Simulation summary

Calculations on a surface Rh atom (bonded to 9 Rh, and to Xe of the adsorbate; level with the adsorbate-free surface's top heavy atom) beside reacted XeF2 (split into Xe (on Rh) and 2 × F (on Rh)) on Rh(111) (clean surface) (at a coverage of 1.01/nm²) with r2SCAN+rVV10 (remark: other products may be lower) yield a shortest bond length Rh-Rh of 2.65 Å, a longest bond length Rh-Rh of 2.71 Å and a bond length Rh-Xe (to the adsorbate) of 2.94 Å.